Computed values

1. one F atom on free-standing pristine hexagonal bilayer SiO2: transition-state theory on r2SCAN+rVV10 (remark: not checked against measurements; a lower path may be missing; probably too high, as another way lies lower; the top is that of leaving the landing site, not of the opening itself; rough, by a factor of ten or more; no tunnelling) log10(A / s⁻¹) for passage through the sheet from the landing site at 25 °C 12.9, log10(A / s⁻¹) for passage through the sheet from the landing site at 400 °C 12.8